Calculated properties

InCu2PSe4 (I-42m) was studied in vdW-DF-cx, where its formation enthalpy equals 0.0 eV per atom. Within r²SCAN, LuC3O6H3 (R3m) is found to have a formation enthalpy of -1.5 eV per atom. HfTi2Pt4Sb4 (I-42m) was studied in WC (remark: doubtful: it includes the strain energy of another functional's geometry), where its formation enthalpy equals -0.7 eV per atom. CdAsSe3 (R-3) was studied in r2SCAN+D4 (remark: doubtful: it includes the strain energy of another functional's geometry), where its formation enthalpy equals -0.3 eV per atom. Within DFT-LDA, InGaAl2N3As (Pm) is found to have a formation enthalpy of -0.6 eV per atom. Ge4SSe2Te (Cmmm) was studied in MS1 (remark: doubtful: it includes the strain energy of another functional's geometry), where its formation enthalpy equals -0.1 eV per atom. Within MS0, Sr5S4Se (C2/m) (remark: doubtful: it includes the strain energy of another functional's geometry) is found to have a formation enthalpy of -2.3 eV per atom. Within PET-OMAD-S (machine-learned potential), tetragonal InTe (I4/mcm) is found to have a formation enthalpy of -0.3 eV per atom. In experiments on it, the formation enthalpy is -17.2 kcal/mol (298 K).